Q: What does optB88-vdW give for a 2D sheet of ReMoS4 (in-plane strain: +1.5%, biaxial)?
A: The density of states within about 0.2 eV of the Fermi level is 0.606 states/eV per atom, the energy relative to the unstrained cell is 4.025 meV/atom and the mean in-plane stress, positive in tension is 1.176 N/m.

Q: What does LDA give for CV2 [P-3m1] (+1% biaxial strain in the (11-20) plane)?
A: The density of states within about 0.2 eV of the Fermi level is 0.558 states/eV per atom, the mean Fermi velocity is 2.058 10⁵ m/s, the energy relative to the unstrained cell is 3.284 meV/atom and the mean in-plane stress, positive in tension is 5.091 GPa.

Q: What does vdW-DF2 give for Te [Pm-3m]?
A: The density of states within about 0.2 eV of the Fermi level is 0.704 states/eV per atom and the mean Fermi velocity is 13.55 10⁵ m/s.

Measurements on Cu2SnS3 (high-temperature cubic, F-43m) find a longitudinal speed of sound of 4.95 km/s (polycrystal, ultrasonic).
Q: What does GGA-PBEsol give for Cu2SnS3 [Immm]?
A: The density of states within about 0.2 eV of the Fermi level is 0.510 states/eV per atom, the shear modulus (Hill average) is 38.19 GPa, the Young's modulus (Hill average) is 101.5 GPa, the Poisson's ratio (Hill average) is 0.328, the longitudinal speed of sound in a polycrystal is 5.082 km/s and the transverse speed of sound in a polycrystal is 2.570 km/s.

Task: estimate the LDA result for PtNO2F6 [Cmmm] (at 2 gigapascals).
Answer: density of states within about 0.2 eV of the Fermi level 0.868 states/eV per atom and largest spin moment on one atom 0.000 μB

Task: estimate the MS-B86bl result for Pd2BaSb2 [I4/mmm] (uniaxial [100] strain of +3.6%, laterally clamped).
Answer: density of states within about 0.2 eV of the Fermi level 0.428 states/eV per atom, energy relative to the unstrained cell 11.63 meV/atom and uniaxial stress, positive in tension 4.044 GPa

Task: estimate the r²SCAN result for Zr4N3 [R3m] (+1.6% (0001) biaxial strain, out-of-plane dimension fixed) (remark: doubtful: the average over energy may be far from the value at the Fermi level itself, and can even change the other way).
Answer: density of states within about 0.2 eV of the Fermi level 0.669 states/eV per atom

Task: estimate the HSE03 result for Ba2Au2Zn [C2/m] (-0.8% biaxial strain in the (001) plane).
Answer: density of states within about 0.2 eV of the Fermi level 0.614 states/eV per atom

Task: estimate the LDA result for FeSi [Pm-3m] (remark: doubtful: the k-mesh, or the interpolation on it, may be too coarse).
Answer: density of states within about 0.2 eV of the Fermi level 0.358 states/eV per atom and mean Fermi velocity 1.755 10⁵ m/s

Task: estimate the GGA-PBEsol result for NiIrSi [P4/nmm].
Answer: density of states within about 0.2 eV of the Fermi level 0.782 states/eV per atom

Task: estimate the LDA result for NbSe2 [Fmm2].
Answer: density of states within about 0.2 eV of the Fermi level 0.916 states/eV per atom and mean Fermi velocity 2.516 10⁵ m/s

Task: estimate the r²SCAN result for NbNiSi [Imma].
Answer: density of states within about 0.2 eV of the Fermi level 0.640 states/eV per atom and energy relative to the Pnma structure 71.09 meV/atom